First-principles data

| Compound | Case | Theory | Remark | Result |
|---|---|---|---|---|
| gaseous HfCp2(OMe)⁻ | singlet, anion of: bis(cyclopentadienyl)(methoxo)hafnium | ωB97X-D3(BJ) | more diffuse functions might bind the anion more; the ion is at best metastable | zero-point energy 5.633 eV |
| gaseous SnF4(OMe2) | name: (dimethyl ether)tetrafluorotin | ωB97X-D3(BJ) | - | zero-point energy 2.490 eV |
| gaseous GaH2(OSiMe3)⁻ | doublet, anion of: dihydrido(trimethylsiloxo)gallium | ωB97X-D3(BJ) | - | zero-point energy 3.458 eV |
| gaseous SbO2F⁻ | doublet, anion of: fluorodioxoantimony | ωB97X-D3(BJ) | - | zero-point energy 0.165 eV |
| gaseous Ru(allyl)Br⁻ | doublet, anion of: (allyl)bromoruthenium | ωB97X-D3(BJ) | - | zero-point energy 1.904 eV |
| gaseous H2NO⁺ | singlet, cation of: aminoxyl radical | ωB97X-D3(BJ) | - | zero-point energy 0.782 eV |
| gaseous MoF⁺ | quintet, cation of: molybdenum monofluoride | ωB97X-D3(BJ) | - | zero-point energy 0.046 eV; harmonic wavenumber 744 cm-1 |
| gaseous F2 | name: fluorine | ωB97X-D3(BJ) | - | zero-point energy 0.069 eV; harmonic wavenumber 1106 cm-1 |
| gaseous Nb(OMe)2⁺ | triplet, cation of: dimethoxoniobium | ωB97X-D3(BJ) | - | zero-point energy 2.289 eV |
| gaseous MoCl2(CO)⁻ | quartet, anion of: carbonyldichloromolybdenum | ωB97X-D3(BJ) | - | zero-point energy 0.254 eV; lowest harmonic wavenumber 63 cm-1; highest harmonic wavenumber 1896 cm-1 |
| gaseous GaH2(OEt) | name: ethoxodihydridogallium | ωB97X-D3(BJ) | - | zero-point energy 2.294 eV |
| gaseous Hf(NH2)2(NMe2)⁺ | singlet, cation of: diamido(dimethylamido)hafnium | ωB97X-D3(BJ) | - | zero-point energy 3.606 eV |
| gaseous AlF2(NH2) | name: amidodifluoroaluminium | ωB97X-D3(BJ) | - | zero-point energy 0.847 eV; lowest harmonic wavenumber 204 cm-1; highest harmonic wavenumber 3718 cm-1 |
| gaseous AlH(NHMe) | name: hydrido(methylamido)aluminium | ωB97X-D3(BJ) | - | zero-point energy 1.646 eV; lowest harmonic wavenumber 171 cm-1; highest harmonic wavenumber 3621 cm-1 |
| gaseous WOCl4(NHMe2)⁺ | doublet, in loosely held pieces, cation of: tetrachloro(dimethylamine)oxotungsten | ωB97X-D3(BJ) | - | zero-point energy 2.732 eV |
| gaseous As(vinyl)3⁺ | doublet, cation of: trivinylarsine | ωB97X-D3(BJ) | - | zero-point energy 3.497 eV |
| gaseous SiMe(NMe2)3 | name: tris(dimethylamino)(methyl)silane | ωB97X-D3(BJ) | - | zero-point energy 7.821 eV |
| gaseous TaF2(OH) | name: difluoro(hydroxo)tantalum | ωB97X-D3(BJ) | - | zero-point energy 0.441 eV; lowest harmonic wavenumber 104 cm-1; highest harmonic wavenumber 4016 cm-1 |
| gaseous TeO2Br⁻ | singlet, anion of: bromodioxotellurium | ωB97X-D3(BJ) | - | zero-point energy 0.160 eV |
| gaseous SiEt(OMe)⁻ | doublet, anion of: ethyl(methoxo)silicon | ωB97X-D3(BJ) | - | zero-point energy 2.887 eV |
| gaseous VBr3⁺ | doublet, cation of: vanadium tribromide | ωB97X-D3(BJ) | - | zero-point energy 0.089 eV |
| gaseous TeCl(NMe2)⁺ | doublet, cation of: chloro(dimethylamido)tellurium | ωB97X-D3(BJ) | - | zero-point energy 2.270 eV |
| gaseous GeMe2Br2⁺ | doublet, cation of: dibromodimethylgermane | ωB97X-D3(BJ) | - | zero-point energy 2.067 eV |
| gaseous BCl3(PMe3) | name: trichloro(trimethylphosphine)boron | ωB97X-D3(BJ) | - | zero-point energy 3.373 eV |
| gaseous W(C6H6)(CO)3⁻ | doublet, anion of: (benzene)tricarbonyltungsten | ωB97X-D3(BJ) | - | zero-point energy 3.372 eV |
| gaseous C3F3 | name: trifluoropropargyl radical | ωB97X-D3(BJ) | - | zero-point energy 0.588 eV; lowest harmonic wavenumber 108 cm-1; highest harmonic wavenumber 2030 cm-1 |
| gaseous SnCl4(py)⁺ | doublet, in loosely held pieces, cation of: tetrachloro(pyridine)tin | ωB97X-D3(BJ) | DFT may falsely share the charge between the ion's pieces | zero-point energy 2.593 eV |
| gaseous ZnFI | name: fluoroiodozinc | ωB97X-D3(BJ) | - | zero-point energy 0.073 eV |
| gaseous Al(SH)3 | name: tris(sulfanyl)aluminium | ωB97X-D3(BJ) | - | zero-point energy 0.795 eV; lowest harmonic wavenumber 120 cm-1; highest harmonic wavenumber 2747 cm-1 |
| gaseous MoCl3(PMe3) | name: trichloro(trimethylphosphine)molybdenum | ωB97X-D3(BJ) | a ground state's spin is unsure | zero-point energy 3.246 eV |
| gaseous WCl5⁺ | singlet, cation of: tungsten pentachloride | ωB97X-D3(BJ) | - | zero-point energy 0.204 eV; lowest harmonic wavenumber 59 cm-1; highest harmonic wavenumber 474 cm-1 |
| gaseous AlMePh⁺ | singlet, cation of: methyl(phenyl)aluminium | ωB97X-D3(BJ) | - | zero-point energy 3.471 eV |